Calculated properties

When the reaction Mo(C2H5)F3* → Mo(C2H5)F2* + F* on Mo(110) is calculated with RPBE//rev-vdW-DF2 (remark: this method puts whole depositions too far uphill), the reaction energy (each species adsorbed separately) is -0.17 eV. When the reaction Hf(OtBu)4 → Hf(OtBu)3* + OtBu* (Hf(OtBu)4 = tetrakis(tert-butoxo)hafnium) on clean Ru(0001) surface (1.57 nm² cell) is calculated with optB88-vdW//r2SCAN+rVV10 (remark: not checked against measurements), the reaction energy (from the separated reactants to the adsorbed products, with the surface annealed) is -2.72 eV.